Task: estimate the transition-state theory on rev-vdW-DF2//r²SCAN+rVV10 (no better than guessing on published processes) result for the initial uptake of bis(ethylbenzene)molybdenum after the inhibitor pyridine (100 Pa; a full layer wherever it stays) on pristine TiN(100) against an amorphous Al$_2$O$_3$ surface carrying 7.2 OH groups per nm² (partial pressure of the precursor: 10 Pa) (remark: this method missed its lab check on sticking probabilities; first steps on ideal surfaces, not a film's selectivity; one patch of a glass that a learned potential made; the slab has a lower form; this approach missed its lab check on selectivity; uptake on Al2O3 may be too low; uptake on TiN(100) is rough).
Answer: log10 of the uptake rate on TiN(100) over that on Al$_2$O$_3$ at 150 °C -16.8